DFT results

| formula | symmetry | case | method | remark | result | experiment |
|---|---|---|---|---|---|---|
| Ru2AgCu3 | No. 38 | - | HSE | without LO-TO splitting | maximum zone-center phonon frequency (no LO-TO splitting) 222 cm-1 | - |
| perovskite KZnF3 | No. 221 | -1.2% biaxial strain in the (110) plane | GGA-PBEsol | - | volumetric mass density 4.065 g/cc; average nearest-neighbor distance 2.180 Å; shortest K nearest-neighbour distance 2.835 Å; longest K–X distance (X = first-shell neighbor) 2.901 Å; lattice strain perpendicular to the (110) planes 1.095 % | unstrained KZnF3 (cubic perovskite, Pm-3m): density = 4.024 g/cm³ (295 K, X-ray density) |